crystal & symmetry & theory & ΔE$_f$ [eV/atom] \\
\hline
Rb3NiH6 & Fm-3m & MACE-MPA-0 (machine-learned potential) & -0.17 \\